According to DFT-PBE, Ta4Nb4SiCN4 (C222) has a density of states within about 0.4 eV of the Fermi level of 0.426 states/eV per atom.

At the DFT (LDA) level, Ru2PtAg (P3m1) (pressure: 8 GPa) shows a density of states within about 0.4 eV of the Fermi level of 0.646 states/eV per atom.

According to PBE+D3(BJ), TiZr2TaSe8 (C2/m) (+0.75% (100) biaxial strain) (remark: doubtful: the average over energy may be far from the value at the Fermi level itself, and can even change the other way) has a density of states within about 0.4 eV of the Fermi level of 0.356 states/eV per atom.

At the optB88-vdW level, WNb2ReS8 (Pmm2) (-2% (001) biaxial strain) shows a density of states within about 0.4 eV of the Fermi level of 0.271 states/eV per atom.